Simulation summary

Ba2Ag(10-10) surface in P-3m1, 16.4 Å thin film by r2SCAN+SOC → surface energy 0.41 J/m2
Ba3Cu4P4 in P-3m1, As substituting for P (3-fold site), 1 in 12 by PBEsol → substitution energy 0.13 eV
ZrTi3Nb3, (001) thin film, ~15 Å thick, indexed on the ordered crystal's axes, outermost Zr replaced by Sc by optB88-vdW → density of states within about 0.2 eV of the Fermi level 1.438 states/eV per atom
SnGeN2 in Ima2 by r2SCAN → mean electronic relative permittivity 9.047, long-wavelength refractive index (mean over directions) 3.008
NbMnRu2 in P4/mmm by PBEsol+DMFT → largest lasting moment of a d shell in the paramagnet 3.480 μB, largest instantaneous moment of a d shell 3.672 μB
Ti6CoNi5 in C2/m by r2SCAN → density 6.539 g/cm³, mean distance to the nearest neighbour 2.441 Å, lattice constant a 4.976 Å, lattice constant b 13.47 Å, lattice constant c 4.960 Å, β of the conventional cell 102.2 °
Sr5Si2As in I4/mcm, neutral vacancy on the Si sublattice (V_Si), 32-atom host supercell by r2SCAN+SOC → density of states within about 0.4 eV of the Fermi level 0.387 states/eV per atom
BaMnGa3 in P4/mmm, Zn substituting for Ga, 1 in 18 by r2SCAN (remark: doubtful) → net spin moment of the cell 0.000 μB, largest spin moment on one atom 2.706 μB
Mg4GaSn5(101) surface in P4/mmm, 9.9 Å thin film by r2SCAN (remark: doubtful) → density of states within about 0.2 eV of the Fermi level 0.422 states/eV per atom
D019 WIr3, Pb replacing W (Pb_W), 1 out of 6 by TASK → density of states within about 0.4 eV of the Fermi level 0.457 states/eV per atom
Y4Pt4GaSn5 in P1 by r2SCAN → density of states within about 0.4 eV of the Fermi level 0.421 states/eV per atom, energy of mixing from Y2Pt2Ga3 and Y2Pt2Sn3 in the C2/m structure -3.405 meV/atom
La4Rh3 in I-43d, neutral Rh antisite on the La site (Rh_La), 28-atom host supercell by r2SCAN+D3(BJ)-ATM → density of states within about 0.4 eV of the Fermi level 0.593 states/eV per atom
KLuO2 in P63/mmc, neutral Lu vacancy, 32-atom cell by r2SCAN → theoretical widest gap near the Fermi level 3.986 eV, theoretical gap between filled and empty levels 0.000 eV
Mn2Co2SiGe(11-20) surface in P-6m2, 4.0 Å thin film by vdW-DF2 (remark: doubtful: it includes the strain energy of another functional's geometry) → surface energy 1.10 J/m2
Ti4AgAl5 in P4/mmm by r2SCAN+SOC → density of states within about 0.4 eV of the Fermi level 0.660 states/eV per atom
Ba5Ca(10-10) surface in P-62m, 19.1 Å thin film by HSE12s (remark: doubtful: the cells may differ in a second way, such as a distortion that only some of them made, so their differences needn't come from the stated change) → density of states within about 0.2 eV of the Fermi level 1.443 states/eV per atom